1. La3YO6 (space group R-3, No. 148), under biaxial strain of -1% in the (0001) plane: DFT (LDA) (remark: doubtful) orientationally averaged effective hole mass (harmonic average) 6.833 m_e
2. ZrSiC2 (space group P63mc), +2.4% biaxial strain in the (0001) plane, other dimensions held: DFT-PBE orientationally averaged effective hole mass (harmonic average) 0.839 m_e
3. InGaZnO4 (IGZO) (space group R3m, No. 160), (0001) biaxial strain, ε_∥ = +1.5%, ε_⊥ = 0: DFT-r2SCAN (remark: doubtful) orientationally averaged effective hole mass (harmonic average) 1.207 m_e
4. Zn5S3Se2 (space group Cm, No. 8), +1% [001] uniaxial strain: DFT-PBE orientationally averaged effective hole mass (harmonic average) 0.308 m_e, E(ε) − E(0) 0.637 meV/atom, uniaxial normal stress (compression negative) 1.029 GPa
5. Y2InGaO6 (space group P-6m2, No. 187), applied [11-20]–[0001] shear of +2.4%: DFT (LDA) orientationally averaged effective hole mass (harmonic average) 1.191 m_e
6. Sb2O5 (antimony pentoxide) (space group P21/c, No. 14), under biaxial strain of +0.8% in the (100) plane: DFT-r2SCAN (remark: doubtful) orientationally averaged effective hole mass (harmonic average) 1.202 m_e
7. CdHgZr2S6 (space group R32, No. 155), under biaxial strain of -1.6% in the (0001) plane: DFT-PBEsol (remark: doubtful) orientationally averaged effective hole mass (harmonic average) 0.583 m_e
8. NaTaN2 (space group R-3m), on the lattice of CuTaN2: TPSS orientationally averaged effective hole mass (harmonic average) 0.852 m_e
9. BaSnTi2O7 (space group Imma, No. 74): DFT-PBEsol orientationally averaged effective hole mass (harmonic average) 0.624 m_e
10. BaFe2TiO6 (space group R3, No. 146), +2% [0001] uniaxial strain: SCAN orientationally averaged effective hole mass (harmonic average) 1.676 m_e, largest local magnetic moment (spin contribution) 3.960 μB
11. WMoSe4 (space group P-6m2, No. 187): rev-vdW-DF2 (remark: doubtful) orientationally averaged effective hole mass (harmonic average) 0.956 m_e
12. HgSO4 (space group F-43m), at 6 GPa: PBE+SOC orientationally averaged effective hole mass (harmonic average) 5.601 m_e